First-principles data

In₂Ga₂NAs₃ [Cm, #8]; vdW-DF-C09; ΔH_f -0.2 eV/atom
Al₄SbAs₃ [Pm3̄m, #221]; OFR2; ΔH_f -0.1 eV/atom
Ti₃ZrRu₄ [Pmmm, #47]; optPBE-vdW; ΔH_f -0.7 eV/atom
Ge3Pb5 [R3m]; GGA-PBEsol; ΔH_f 0.3 eV/atom
ZnTl2SnAs4 [I-42m]; r2SCAN+SOC; ΔH_f -0.1 eV/atom
Fe₃In [Pm3̄m, #221]; MACE-MPA-0 (machine-learned potential); ΔH_f 0.2 eV/atom
AgCoP [F4̄3m, #216]; r2SCAN+rVV10; ΔH_f 0.2 eV/atom
Ag₂CdGeSe₂Te₂ [C2, #5]; GGA-PBEsol; ΔH_f -0.2 eV/atom
Y4PSbBi2 [P2/m]; PET-MAD-S 1.6 (machine-learned potential); ΔH_f -1.4 eV/atom
NiIn₄ [Pm3̄m, #221]; PET-OMat-S (machine-learned potential); ΔH_f 0.0 eV/atom
BaSrFe4P4 [Cmmm]; GGA-PBEsol; ΔH_f -0.9 eV/atom
CsBrI₂ [R3̄m, #166]; vdW-DF-cx; ΔH_f -1.3 eV/atom
MgZrN₂ [I4₁/amd, #141]; GGA-PBEsol; ΔH_f -1.5 eV/atom
BeZnSi₂As₄ [I4̄, #82]; N12; ΔH_f -0.2 eV/atom
MgCd₄SSe₄ [Imm2, #44]; WC (remark: doubtful: it includes the strain energy of another functional's geometry); ΔH_f -0.7 eV/atom
Cs₂NaZnF₆ [Fm3̄m, #225]; HSE; ΔH_f -2.4 eV/atom
double perovskite LiLa₂RuO₆; AM05 (remark: not the ground state; doubtful: it includes the strain energy of another functional's geometry); ΔH_f -2.4 eV/atom
Nb4InZnC2 [P-6m2]; MACE-MPA-0 (machine-learned potential); ΔH_f -0.4 eV/atom
Ru₂AgCu₃ [Amm2, #38]; r²SCAN; ΔH_f 0.5 eV/atom
Ti₂WAl₃ [Cmmm, #65]; PET-MAD-S 1.6 (machine-learned potential); ΔH_f -0.3 eV/atom
CaMgFe₄O₆ [C2/m, #12]; r²SCAN; ΔH_f -1.8 eV/atom
Zn2SnSiAs4 [I-4]; r2SCAN+D3(BJ)-ATM; ΔH_f -0.3 eV/atom
Sr₂SnS₄ [Ama2, #40]; GGA-PBEsol; ΔH_f -1.5 eV/atom
ScPt₂Sn [I4/mmm, #139]; r2SCAN+SOC; ΔH_f -0.9 eV/atom